Calculated properties

lanthanum copper oxysulfide (LaCuOS) (P4/nmm); LDA (remark: doubtful: it includes the strain energy of another functional's geometry); formation energy per atom -2.30 eV atom⁻¹
ZrSn$_2$S$_6$ (zirconium tin sulfide) (R-3); LDA (remark: doubtful: it includes the strain energy of another functional's geometry); formation energy per atom -0.82 eV atom⁻¹
intermetallic Mo$_2$Co$_2$PtNi (P4/mmm); PBEsol; formation energy per atom 0.08 eV atom⁻¹
V$_2$AuC (vanadium gold carbide) (R-3m); HSE06 (remark: doubtful: it includes the strain energy of another functional's geometry); formation energy per atom -0.45 eV atom⁻¹
LiLa2NbO6 (P21/c); PBEsol; formation energy per atom -3.12 eV atom⁻¹
dinickel boride (Ni$_2$B) (P6$_3$/mmc); AM05; formation energy per atom -0.18 eV atom⁻¹ [experimental value: Ni2B (tetragonal, I4/mcm): formation enthalpy = -63.8 kJ/mol (298 K)]
LiTiPtAl (F-43m); r²SCAN; formation energy per atom -0.94 eV atom⁻¹
Al$_4$N$_3$Sb (Pm); AM05 (remark: doubtful: it includes the strain energy of another functional's geometry); formation energy per atom -0.63 eV atom⁻¹
ordered Sn$_{0.1}$Ge$_{0.1}$Si$_{0.8}$ (Cm); PBEsol; formation energy per atom 0.05 eV atom⁻¹
CrC (Cmcm); PET-OMat-S (machine-learned potential); formation energy per atom 0.27 eV atom⁻¹
intermetallic W$_5$Al (P4/mmm); PBEsol; formation energy per atom 0.09 eV atom⁻¹
Zn$_5$S$_2$SeTe$_2$ (R3m); PBEsol; formation energy per atom -0.57 eV atom⁻¹
AgCuCo$_2$O$_4$ (silver copper cobalt oxide) (P-6m2); optB88-vdW (remark: doubtful: it includes the strain energy of another functional's geometry); formation energy per atom -1.06 eV atom⁻¹
Hf4PbGe (I422); TM; formation energy per atom -0.35 eV atom⁻¹
Ga$_4$PAsSb$_2$ (Amm2); r2SCAN+D4; formation energy per atom -0.29 eV atom⁻¹
BeCd$_2$Hg$_2$Te$_5$ (beryllium cadmium mercury telluride) (P1); r²SCAN; formation energy per atom -0.38 eV atom⁻¹